1. NbNi2Al3 (space group P4/mmm): WC lowest q = 0 optical phonon frequency ν_opt (minus sign if imaginary) 128.7 cm-1
2. Co4Pt2Cu (space group R-3m): PET-OMat-S (machine-learned potential) lowest q = 0 optical phonon frequency ν_opt (minus sign if imaginary) 43.05 cm-1
3. Zr6PdIn (space group I4/mmm): PBEsol lowest q = 0 optical phonon frequency ν_opt (minus sign if imaginary) 73.26 cm-1
4. NaIn2I3 (space group Immm): LDA lowest q = 0 optical phonon frequency ν_opt (minus sign if imaginary) 12.90 cm-1